Computed values

Compound; System; Theory; Remark; Result
breaking of the Al-P bond in a cluster model of AlP, Al(OH)2(H2O)-PH2, on reaction with HF in the aqueous phase; 3 extra explicit H2O, [etchant] = 1 M, incoming ligand coordinates to the metal first; LC-ωPBE-D3(BJ)/SMD//B3LYP-D4; "this method missed its lab check; includes the metal's uptake of water; the metal may hold too few waters"; "free energy of the pre-reaction complex with respect to the isolated reactants at 25 °C -17.1 kJ/mol; Gibbs energy change at 25 °C on going from the separated reactants to transition state 1 (Al-F formation accompanied by 3 H transfers) 19.7 kJ/mol; G_rel of the 1st intermediate (intact bond, new metal-bound group other than H2O, T = 25 °C, referenced to separated reactants) -48.5 kJ/mol; ΔG(separated reactants → TS2) at 25 °C (H transfer) -14.4 kJ/mol; relative Gibbs energy ΔG of INT2 (bond uncleaved, incoming non-water group bound to the metal, 25 °C, separated reactants as zero) -97.1 kJ/mol; free energy of the product complex with respect to the isolated reactants at 25 °C -118.8 kJ/mol"
Si(GeH3)3-H + H2O2 + NH3 in water, oxidation at the Si-H bond (cluster model of SiGe); microsolvated by 3 additional waters, 1 M etchant with its components preassociated, oxidation via a stepwise route; LC-ωPBE-D3(BJ)/SMD//B3LYP-D4; this method missed its lab check; "free energy of the pre-reaction complex with respect to the isolated reactants at 25 °C 24.3 kJ/mol; Gibbs free energy of the first transition state (Si-O bond formation) relative to the separated reactants at 25 °C 71.6 kJ/mol; ΔG of the adduct intermediate with respect to the separate reactants at 25 °C 63.1 kJ/mol; ΔG(TS2) vs. separated reactants (O–H formation, Si–H and O–O scission, H transfer, 25 °C) 145.4 kJ/mol; free energy of the product complex with respect to the isolated reactants at 25 °C -381.3 kJ/mol"
aqueous oxidation of the Si-H bond of SiH(CH3)2-H (a cluster model of hydrogen-rich SiC or SiCO) by H2O2; one-step oxidation, [etchant] = 1 M, 3 extra explicit H2O; ωB97M-V/C-PCM//B3LYP-D4; this method missed its lab check; "free energy of the pre-reaction complex with respect to the isolated reactants at 25 °C 36.9 kJ/mol; Gibbs free energy of the transition state (Si–O and H–O formation, Si–H and O–O cleavage) relative to the separated reactants at 25 °C 151.3 kJ/mol; free energy of the product complex with respect to the isolated reactants at 25 °C -412.5 kJ/mol"
the aqueous oxidation of the Ge-Si bond of GeH2(SiH3)-SiH3 (a cluster model of SiGe) by H2O2; 1 further explicit water, etchant at 1 mol/L, multistep oxidation; DLPNO-CCSD(T)/CBS//B3LYP-D4 plus ωB97M-V/SMD solvation; this method missed its lab check; "free energy of the pre-reaction complex with respect to the isolated reactants at 25 °C 27.5 kJ/mol; Gibbs free energy of the first transition state (Si-O bond formation) relative to the separated reactants at 25 °C 151.7 kJ/mol; Gibbs free energy of the intermediate (bond intact) relative to the separated reactants at 25 °C 148.2 kJ/mol; Gibbs energy of the second transition state relative to the separated reactants (Ge-O forms, Ge-Si breaks and O-O breaks, 25 °C) 146.0 kJ/mol; free energy of the product complex with respect to the isolated reactants at 25 °C -405.1 kJ/mol"